Calculated properties

We ran r²SCAN on AlB₃P₂As₂ (space group Cmm2) (in the unit cell of AlB₃P₂Sb₂) (remark: without LO-TO splitting) and found that its highest zone-center phonon frequency is 600 cm⁻¹.
We ran MACE-MPA-0 (machine-learned potential) on Cu2ZnSiS2Se2 (space group Fmm2) (remark: without LO-TO splitting) and found that its highest zone-center phonon frequency is 421 cm⁻¹.
We ran PET-OMAD-S+D3(BJ) (machine-learned potential) on ZnGa₂SnN₄ (zinc gallium tin nitride) (space group I4̄) (remark: without LO-TO splitting) and found that its highest zone-center phonon frequency is 658 cm⁻¹.
We ran GGA-PBEsol on Cd₂Zn₄S₅Se (space group R3m) (remark: without LO-TO splitting) and found that its highest zone-center phonon frequency is 339 cm⁻¹.